Simulation summary

With HSE06 ΔSCF on r²SCAN+rVV10 geometries, we obtain for a surface Y atom (bonded to 5 O, and to Cl of the adsorbate; 0.8 Å below the adsorbate-free surface's top heavy atom; one of 3 alike) beside reacted MoO2Cl2 (split into ClMoO2 (on O and Y) and Cl (on Y)) on adsorbate-free Y2O3(111) in the bixbyite structure (coverage 0.52 per nm²) (remark: its lab check passed, but had no case like this; other products may be lower; less sure for a transition metal in a compound) an yttrium 3d5/2 core-electron binding energy shift (ΔCEBE) from the same level in the substrate of 0.17 eV.